{"formula": "In₆ZnSbO₁₂", "sg": "R3̄", "xc": "r2SCAN meta-GGA", "shear modulus [GPa]": 58, "Young's modulus [GPa]": 153}
{"formula": "BiLa₃O₇", "sg": "Cmcm", "xc": "r2SCAN meta-GGA", "lattice thermal conductivity in its best direction at 300 K by the Boltzmann equation in r2SCAN [W/(m K)]": 4.30}
{"formula": "HfZr", "sg": "P-6m2", "xc": "r2SCAN meta-GGA", "width of the hyperbolic range of photon energy [eV]": 0.00, "chroma C*": 5, "lightness L*": 83, "redness a*": -3, "yellowness b*": 3, "least plasma energy over polarisations [eV]": 3.80}
{"formula": "NaLaSn3Te5", "sg": "R3m", "case": "temperature: 600, bands: hse06, carriers: electrons, doping: 19", "xc": "phonons at Γ and the response to a field (r2SCAN+rVV10)", "static permittivity, as AMSET was given it": 46.4, "polar phonon's effective energy [meV]": 16}
{"formula": "ordered Mg₀.₂₅Zn₀.₇₅Te", "sg": "I4̄2m", "xc": "r2SCAN+rVV10", "lattice thermal conductivity along a at 300 K by the Boltzmann equation in r2SCAN [W/(m K)]": 12.96, "lattice thermal conductivity along b at 300 K by the Boltzmann equation in r2SCAN [W/(m K)]": 12.96, "lattice thermal conductivity along c at 300 K by the Boltzmann equation in r2SCAN [W/(m K)]": 12.59, "free path beyond which half of the heat is carried at 300 K by the Boltzmann equation in r2SCAN [nm]": 394.6, "mean lattice thermal conductivity with one isotope of each element at 300 K by the Boltzmann equation in r2SCAN [W/(m K)]": 13.22, "share of the heat-carrying phonons' scattering that is by four-phonon collisions at 300 K by the Boltzmann equation in r2SCAN [%]": 21.8}
{"formula": "NbTaTiHfCN₃", "sg": "Pmmm", "xc": "r2SCAN meta-GGA", "density [g/cm³]": 10.64, "cohesive energy [eV/atom]": 7.28, "states at Fermi level [per eV per atom]": 0.40}
{"formula": "Ti₃ZnN₂", "sg": "P6₃/mmc", "xc": "r2SCAN, harmonic", "root-mean-square displacement of Zn along one axis at 298 K by r2SCAN [Å]": 0.107}
{"formula": "Zn(OH)2·H2O", "sg": "R3", "xc": "r2SCAN meta-GGA", "shear modulus [GPa]": 9, "Young's modulus [GPa]": 24}
{"formula": "AgPd₇Ca₈", "sg": "Pm3̄m", "case": "spin-orbit: if heavy", "xc": "phonons alone in r2SCAN, at 300 K", "phonon-limited resistivity at 300 K in r2SCAN, with any correction for spin-orbit coupling [μΩ cm]": 10.89, "mean free path of electrons at 300 K in r2SCAN, with any correction for spin-orbit coupling [nm]": 20.0}
{"formula": "C54 NbSi₂", "case": "(101) face", "xc": "r2SCAN meta-GGA", "surface energy [J/m2]": 1.8}
{"formula": "Sr3YBi3", "sg": "P213", "xc": "r2SCAN+rVV10", "theoretical band gap [eV]": 0.9}
{"formula": "TiPtSi", "sg": "F-43m", "case": "temperature: 900, bands: hse06, carriers: holes, doping: 19", "xc": "AMSET without the carriers' screening of phonons (r2SCAN's bands fitted to HSE06's, with spin-orbit coupling)", "Seebeck coefficient with 10¹⁹ holes per cm³ at 900 K by AMSET [μV/K]": 578, "peak power factor with holes at 900 K by AMSET [μW/(cm K²)]": 53.0, "peak power factor with holes at 900 K by AMSET along the best axis [μW/(cm K²)]": 53.0, "ratio of the best axis's peak power factor with holes at 900 K by AMSET to the worst axis's at that doping": 1.0, "peak figure of merit with holes at 900 K for an assumed lattice": 1.98}